Calculated properties

compound, case, theory, remark, result
"bare cubic TaN(100), distorted", "surface N atom (bonded to 4 Ta, and to B of the adsorbate; 0.2 Å above the adsorbate-free surface's top heavy atom) beside intact adsorbed BCl3, coverage 0.65 per nm²", r2SCAN ΔSCF on r2SCAN+rVV10 geometries, "its lab check passed, but had no case like this; the thin slab distorts; the surface is metastable, as it has a lower form; the slab is probably too thin, so it may be 0.4 eV off; a bond of the surface opens", "core-level N 1s binding energy (from the Fermi level, calibrated to one measured line) 398.20 eV; core-level N 1s binding-energy shift (relative to the substrate's own line) -0.22 eV; initial-state part of the N 1s shift (relative to the substrate's own line) -0.66 eV; final-state (screening) part of the N 1s shift (relative to the substrate's own line) 0.44 eV"
antipolar Pbca ZrO2 co-doped with 6.25% Sc on the cation sublattice and 3.12% H on the anion sublattice, "stress-free, one quasi-random Zr30Sc2O62H2 cell", r2SCAN+rVV10, not checked against measurements, shortest edge of the pseudocubic cell 5.028 Å; middle edge of the pseudocubic cell 5.086 Å; longest edge of the pseudocubic cell 5.250 Å
gas-phase dissociative electron attachment e⁻ + InH(NMe2)2 → InH(NMe2) + NMe2⁻, -, CCSD(T)//ωB97X-D3(BJ), not checked against measurements, thermochemical threshold energy at 0 K 2.08 eV
Cr at the (11-21)[1-100] symmetric tilt grain boundary of hcp Ru, "substituting for Ru 1.9 Å from the boundary plane, one solute atom per 0.84 nm²", r2SCAN, this method missed its lab check, segregation energy from a substitutional site in bulk Ru (negative if bound) -0.12 eV
gaseous Fe(CO)5⁻, "doublet, in loosely held pieces, anion of: pentacarbonyliron", ωB97X-D3(BJ), -, Hirshfeld charge on the Fe atom -0.16 e; Hirshfeld spin population on the Fe atom 0.82
gaseous HfMe2, name: dimethylhafnium, binary-encounter-Bethe (BEB) theory on G0W0 levels//ωB97X-D3(BJ), not checked against measurements; the spin-orbit correction may lower a closed shell slightly too much, total electron-impact ionization cross section at 8 eV 0.783 Å²; total electron-impact ionization cross section at 10 eV 1.78 Å²; total electron-impact ionization cross section at 12 eV 2.98 Å²; total electron-impact ionization cross section at 15 eV 4.81 Å²; total electron-impact ionization cross section at 20 eV 7.78 Å²; total electron-impact ionization cross section at 30 eV 11.2 Å²
α-Al2O3, "nearest-neighbor Ga_{Al}–La_{Al} pair, charge -1, spin 1/2, about C1 symmetry, nucleus: La with 10 O at 2.13 to 3.04 Å, part of the defect, 3.31 Å from the atom with the most spin", HSE06, this charge is never the stable one; the isotropic part lacks core polarization, principal ¹³⁹La hyperfine value (smallest in size) 11.4 MHz; principal ¹³⁹La hyperfine value (middle in size) 12.0 MHz; principal ¹³⁹La hyperfine value (largest in size) 13.6 MHz
Ni36Al24N40 with an amorphous structure, "melt-quenched, begun with parallel moments, atoms at rest, two spin channels in parallel", LDA + Kubo-Greenwood on PBEsol geometries, "the same calculation in PBEsol missed its lab check on glasses; spin mixing could raise it; the true value may be far higher, owing to localization; functionals differ widely on it; some light atoms bonded to each other; its elements have begun to separate, so it may depend on the cell's size; not fully relaxed; a learned potential made the glass", residual resistivity 465 μΩ cm